Formula; Symmetry; System; Method; Calculated band gap Eg [eV]
Al₂In₂NP₃; Amm2; -4.5% biaxial strain in the (001) plane; r²SCAN; 0.00
Li2TlPO4; I-42m; -1.5% uniaxial strain along [100], other dimensions held; LAK; 3.97